DFT results

a-Si₃N₄ surface at coverages of 4.3 nm⁻² for NH₂ and 4.3 nm⁻² for NH, F atom (in F5Mo; bonded to Mo; F-Mo 1.92 Å) of reacted MoF6 (split into F5Mo (on N) and F (on Si)), at a coverage of 0.86/nm² by r2SCAN ΔSCF on r2SCAN+rVV10 geometries (remark: not checked against measurements; one small patch, and a learned potential made the glass; the surface is metastable, as it has a lower form; other products may be lower; less sure, as electrons probably drifted into a level that the hole pulls down) -> F 1s core-electron binding energy shift (ΔCEBE) relative to F bound to Mo in an isolated MoF₆ molecule -5.71 eV, screening contribution to the F 1s binding energy shift with respect to F bound to Mo in gaseous MoF₆ -1.13 eV
homogeneous gas-phase protolytic reaction between RhCl(CO)₂ and N₂H₄ producing Rh(NH₂NH)(CO)₂ and HCl by ωB97M-V//ωB97X-D3(BJ) (remark: this method missed its lab check on activation energies) -> enthalpy change at 298 K from the separated reactants to the singlet activated complex of step 1 of 2 -55.5 kJ mol⁻¹